Q: What does r2SCAN give for a neutral gallium monovacancy (site 2 of 2) in monoclinic scandium gallium aluminum oxide (ScGa<sub>2</sub>AlO<sub>6</sub>) (Cm, no. 8) (30-atom cell, μ<sub>i</sub> = μ<sub>i</sub>(pure element)) (remark: doubtful: it includes the strain energy of another functional's geometry)?
A: The ΔE<sub>f</sub> is 9.23 eV.

Q: What does MACE-MPA-0 (machine-learned potential) give for a neutral C interstitial in RuCuAl4 (I422) (24-atom cell, from the pure elements)?
A: The ΔE<sub>f</sub> is 1.23 eV.